Computed values

| formula | theory | remark | result |
|---|---|---|---|
| gas-phase reaction HfCl3(OiPr) → HfCl2(OiPr) + Cl | ωB97M-V//PBE0-D3(BJ) | not checked against measurements | bond dissociation enthalpy at 298 K 512.6 kJ/mol; Gibbs energy of reaction at 298 K and 1 bar 473 kJ/mol; Gibbs energy of reaction at 500 K and 1 bar 445 kJ/mol; Gibbs energy of reaction at 700 K and 1 bar 418 kJ/mol |
| gas-phase reaction Cr(C6H6)2 → Cr(C6H6) + C6H6 | PBE0-D3(BJ) | not checked against measurements | bond dissociation enthalpy at 298 K 198.9 kJ/mol; reaction entropy at 298 K and 1 bar 251 J/(mol K) |
| the gas-phase reaction Hf(NMe2)3(OSiMe3) → Hf(NMe2)3 + OSiMe3 | ωB97M-V//PBE0-D3(BJ) | not checked against measurements | bond dissociation enthalpy at 298 K 590.5 kJ/mol; Gibbs energy of reaction at 298 K and 1 bar 537 kJ/mol; Gibbs energy of reaction at 500 K and 1 bar 498 kJ/mol; Gibbs energy of reaction at 700 K and 1 bar 458 kJ/mol |
| gas-phase reaction TeHMe → TeH + Me | PBE0-D3(BJ) | spin-orbit coupling is treated only roughly | bond dissociation enthalpy at 298 K 219.0 kJ/mol; reaction entropy at 298 K and 1 bar 129 J/(mol K) |